Simulation summary

* Cu3InI6 (space group P31m): HSE06 computed least direct gap 0.43 eV
* K2MgZnF6 (space group P4/mmm, no. 123): HSE06 computed least direct gap 8.10 eV, density 3.54 g/cm³, energy above competing phases 1 meV/atom
* Al(OH)F2 (space group Cc, no. 9): HSE06 computed least direct gap 8.00 eV
* Mn2OSe (space group P-4m2, no. 115): HSE06 computed least direct gap 2.00 eV